Simulation summary

DFT-r2SCAN predicts that NbEu2Li3N4 [C2/c] has an electrons per atom (filled shells, N 2p) of 4.2 and a band centre from the valence band top (filled shells, N 2p) of -3.82 eV. DFT-r2SCAN predicts that Sr2Ir3AuGe4 [P-4m2] has an electrons per atom (filled shells, Ge 4p) of 3.0 and a band centre from the Fermi level (filled shells, Ge 4p) of -3.73 eV. DFT-r2SCAN gives Ni6MoTi [Pmm2] an electrons per atom (filled shells, Ti 3d) of 3.0, a band centre from the Fermi level (filled shells, Ti 3d) of -2.61 eV, an electrons per atom (filled shells, Mo 4d) of 5.4, a band centre from the Fermi level (filled shells, Mo 4d) of -3.37 eV, an electrons per atom (filled shells, Ni 3d) of 8.8 and a band centre from the Fermi level (filled shells, Ni 3d) of -2.23 eV. r2SCAN+rVV10 predicts that K3SbSe4 [R3c] has an electrons per atom (filled shells, K 3p) of 6.0, a band centre from the valence band top (filled shells, K 3p) of -13.02 eV, an electrons per atom (filled shells, Sb 5s) of 1.4, a band centre from the valence band top (filled shells, Sb 5s) of -9.83 eV, an electrons per atom (filled shells, Sb 5p) of 2.6 and an electrons per atom (filled shells, Se 4p) of 4.8. DFT-r2SCAN predicts that Ag3Sr2Ba2 [C2/m] has an electrons per atom (filled shells, Ba 5p) of 6.0, a band centre from the Fermi level (filled shells, Ba 5p) of -14.56 eV, an electrons per atom (filled shells, Ag 4d) of 9.9 and a band centre from the Fermi level (filled shells, Ag 4d) of -5.08 eV. r2SCAN+U gives CrIn2ZnO6 [P1] an electrons per atom (filled shells, Zn 3d) of 9.9, a band centre from the valence band top (filled shells, Zn 3d) of -4.74 eV, an electrons per atom (filled shells, In 5s) of 0.5, a band centre from the valence band top (filled shells, In 5s) of -5.21 eV, an electrons per atom (filled shells, In 5p) of 0.7 and a band centre from the valence band top (filled shells, In 5p) of -3.77 eV. DFT-r2SCAN gives Ga2AgIr2 [P4/mbm] an electrons per atom (filled shells, Ir 5d) of 8.1, a band centre from the Fermi level (filled shells, Ir 5d) of -2.59 eV, an electrons per atom (filled shells, Ag 4d) of 9.8, a band centre from the Fermi level (filled shells, Ag 4d) of -4.54 eV, an electrons per atom (filled shells, Ga 4s) of 1.1 and a band centre from the Fermi level (filled shells, Ga 4s) of -7.30 eV. DFT-r2SCAN predicts that ordered Cs0.8Rb0.2F [I4/m] has an electrons per atom (filled shells, Cs 5p) of 5.9, a band centre from the valence band top (filled shells, Cs 5p) of -5.40 eV, an electrons per atom (filled shells, Rb 4p) of 6.0, a band centre from the valence band top (filled shells, Rb 4p) of -7.85 eV, an electrons per atom (filled shells, F 2p) of 5.9 and a band centre from the valence band top (filled shells, F 2p) of -0.51 eV. DFT-r2SCAN gives CuPd4Ca2As3 [P-4m2] an electrons per atom (filled shells, As 4p) of 3.9 and a band centre from the Fermi level (filled shells, As 4p) of -3.79 eV. DFT-r2SCAN predicts that PbAgEr [P-62m] has an electrons per atom (filled shells, Er 5d) of 2.0, a band centre from the Fermi level (filled shells, Er 5d) of -2.41 eV, an electrons per atom (filled shells, Ag 4d) of 9.8, a band centre from the Fermi level (filled shells, Ag 4d) of -5.27 eV, an electrons per atom (filled shells, Pb 6s) of 1.5 and a band centre from the Fermi level (filled shells, Pb 6s) of -9.49 eV. DFT-r2SCAN predicts that V2MoCo [P4/mmm] has an electrons per atom (filled shells, V 3d) of 3.9, a band centre from the Fermi level (filled shells, V 3d) of -2.02 eV, an electrons per atom (filled shells, Mo 4d) of 5.5, a band centre from the Fermi level (filled shells, Mo 4d) of -2.53 eV, an electrons per atom (filled shells, Co 3d) of 7.7 and a band centre from the Fermi level (filled shells, Co 3d) of -2.54 eV. DFT-r2SCAN gives MgMnHfSe4 [Imma] an electrons per atom (filled shells, Mn 3d) of 5.3, a band centre from the valence band top (filled shells, Mn 3d) of -3.07 eV, an electrons per atom (filled shells, Hf 5d) of 2.5, an electrons per atom (filled shells, Se 4p) of 4.9 and a band centre from the valence band top (filled shells, Se 4p) of -3.08 eV. DFT-r2SCAN gives Mn5Pd6Ga [Immm] an electrons per atom (filled shells, Ga 4p) of 2.6 and a band centre from the Fermi level (filled shells, Ga 4p) of -4.01 eV. DFT-r2SCAN predicts that ScAl2 [P63/mmc] has an electrons per atom (filled shells, Sc 3d) of 1.9, a band centre from the Fermi level (filled shells, Sc 3d) of -1.43 eV, an electrons per atom (filled shells, Al 3p) of 2.4 and a band centre from the Fermi level (filled shells, Al 3p) of -3.43 eV. DFT-r2SCAN gives AlPd3Mn2 [P2/m] an electrons per atom (filled shells, Mn 3d) of 5.4, a band centre from the Fermi level (filled shells, Mn 3d) of -3.66 eV, an electrons per atom (filled shells, Pd 4d) of 9.4, a band centre from the Fermi level (filled shells, Pd 4d) of -3.85 eV, an electrons per atom (filled shells, Al 3p) of 2.4 and a band centre from the Fermi level (filled shells, Al 3p) of -3.98 eV. r2SCAN+U predicts that MnKHP3O10 [P-1] has an electrons per atom (filled shells, K 3p) of 6.0, a band centre from the valence band top (filled shells, K 3p) of -11.66 eV, an electrons per atom (filled shells, Mn 3d) of 4.8, a band centre from the valence band top (filled shells, Mn 3d) of -3.67 eV, an electrons per atom (filled shells, H 1s) of 0.4 and a band centre from the valence band top (filled shells, H 1s) of -8.30 eV.